SnGe15 in P-42m; r2SCAN meta-GGA; cell length a 5.734 angstrom; length of lattice vector c 11.47 angstrom
IrAu8 in I4/mmm, Cu substituting for Au (next to 11 Au and 1 Ir), 12.5% Cu; r2SCAN meta-GGA; cell length a 8.616 angstrom; length of lattice vector c 4.000 angstrom; ⟨dNN⟩ (dopant site, 12-fold coordination) 2.829 angstrom; relative change in mean atomic volume -3.573 %